DFT results

Calculations on Cu2Sc2Se2TeS (space group P1) with PBEsol yield a formation energy per atom of -1.00 eV atom⁻¹.
With PBEsol, we obtain for CsCN (space group Pmmn) a formation energy per atom of -0.23 eV atom⁻¹. Experimentally, CsCN (Pm-3m) has a formation enthalpy of -27 kcal/mol (298 K).
Calculations on Sr4In2Ge2BiAs (space group Pm) with PBEsol yield a formation energy per atom of -0.64 eV atom⁻¹.
Calculations on BiSbSTe2 (space group Imm2) with SevenNet-l3i5 (machine-learned potential) yield a formation energy per atom of -0.05 eV atom⁻¹.
With r²SCAN, we obtain for Sc2Ti6AsP3 (space group Amm2) a formation energy per atom of -1.13 eV atom⁻¹.
Calculations on C18H12ClN3O3 (space group P-1) with LDA (remark: doubtful: it includes the strain energy of another functional's geometry) yield a formation energy per atom of -0.17 eV atom⁻¹.
With PBEsol, we obtain for Fe4Rh5Zn (space group P4/mmm) a formation energy per atom of -0.07 eV atom⁻¹.
With PBEsol, we obtain for Zn2MnWO6 (space group P2_1/c) a formation energy per atom of -1.71 eV atom⁻¹.
With LDA, we obtain for HfPdCdAl (space group F-43m) a formation energy per atom of -0.40 eV atom⁻¹.
Calculations on LiScPdNi (space group F-43m) with LDA yield a formation energy per atom of -0.47 eV atom⁻¹.
With LDA, we obtain for LiClF6 (space group R-3) (remark: doubtful: it relaxed to a cell whose proportions differ from the given one's by over 8%) a formation energy per atom of -1.35 eV atom⁻¹.
With mBEEF, we obtain for Hf4B2GeZn (space group P-6m2) a formation energy per atom of -0.41 eV atom⁻¹.